Calculated properties

We ran r2SCAN+SOC on Ta₂Rh₂In(001) surface in I4/mmm, No. 139 (d_slab = 8.4 Å) (remark: doubtful: it includes the strain energy of another functional's geometry) and found that its surface energy is 3.8 J/m². When the V(In)⁰ defect (next to 2 As and 2 Sb) in In₂Ga₃AsSb₄ in Imm2, No. 44 (30 atoms/cell) is calculated with r2SCAN, the mean outward shift of the defect site's first shell of neighbours is -0.341 Å and the largest shift of a host atom is 0.499 Å.